magnesium cadmium zinc oxide MgCdZn2O4 (Pm, no. 6) | PBEsol | CBM effective mass 0.18 m_e
indium aluminum nitride InAlN2 (R3m, no. 160), in the InGaN2 lattice | PBE | CBM effective mass 0.09 m_e
yttrium scandate (YScO3) (P3m1, no. 156) | PBEsol | CBM effective mass 0.95 m_e
Si2O3H2 (R-3), +2.4% uniaxial strain along [0001], other dimensions held | rev-vdW-DF2 | CBM effective mass 1.47 m_e
α-quartz silicon dioxide (P3121, no. 152), -2.4% biaxial strain parallel to (0001) | revPBE | CBM effective mass 0.50 m_e; vs measured: SiO2 (amorphous): electron mass 0.5 m_e (film, tunnelling effective mass, thermally grown thin oxide, Fowler-Nordheim tunnelling)
Pb2ZrHfO6 (Fm-3m), on the lattice of Pb2ZrTiO6 | PBE | CBM effective mass 0.25 m_e
barium zirconium tin oxide Ba3ZrSn2O9 (Cmmm, no. 65), in the Ba3ZrTi2O9 lattice | r2SCAN | CBM effective mass 0.35 m_e
MgAl2HfO6 (Imm2) | PBE (remark: doubtful) | CBM effective mass 0.86 m_e
Ga6S5Se (Cm, no. 8) | PBE+D3(BJ) | CBM effective mass 0.17 m_e
4H-germanium carbide, +2% biaxial strain parallel to (0001) | GFN1-xTB (tight binding) | CBM effective mass 0.32 m_e
PZT 50/50 (Pb2ZrTiO6) (P4mm, no. 99) | PBEsol (remark: doubtful) | CBM effective mass 0.91 m_e
marcasite-type osmium diantimonide | r2SCAN | CBM effective mass 0.67 m_e
silver titanium fluoride Ag5Ti2F13 (C2/m, no. 12), +0.5% biaxial strain parallel to (001) | PBE | CBM effective mass 1.43 m_e
Mg2ZnO3 (P-3m1) | LDA | CBM effective mass 0.31 m_e
K2TaSbO6 (P4/mmm), at 10 GPa | PBE | CBM effective mass 0.26 m_e
Na3V6N11 (P4bm), -1% uniaxial strain along [100] | PBEsol | CBM effective mass 1.46 m_e
zirconium(IV) sulfide (ZrS2) (P42/nmc, no. 137) | GLLB-SC | CBM effective mass 0.25 m_e
Mg2Zn2S3Se (P3m1), +1.6% biaxial strain in the (10-10) plane | r2SCAN | CBM effective mass 0.22 m_e
scandium indium aluminum nitride Sc2InAl2N5 (R-3m, no. 166) | PBE | CBM effective mass 0.42 m_e
Mo4S5Se3 (Pm, no. 6), +0.8% biaxial strain parallel to (001) | PBE+D3(BJ) (remark: doubtful) | CBM effective mass 0.58 m_e
CuAu-ordered AlAs2Ga (P-4m2, no. 115), under uniaxial strain of +1.5% in the [100] direction | r2SCAN+D4 | CBM effective mass 0.16 m_e
Ba2TiSnO6 (Amm2) | PBEsol | CBM effective mass 0.41 m_e
calcium scandium niobium oxide Ca2ScNbO6 (P4/mmm, no. 123) | BLYP | CBM effective mass 0.43 m_e
strontium zirconium titanium oxide Sr2ZrTiO6 (P4/mbm, no. 127) | PBEsol | CBM effective mass 0.65 m_e